DFT results

With r²SCAN, Reuss's bound at 300 K, we obtain for Ti2BC (P-3m1) a Reuss bulk modulus KR at 300 K (r2SCAN) of 178 GPa.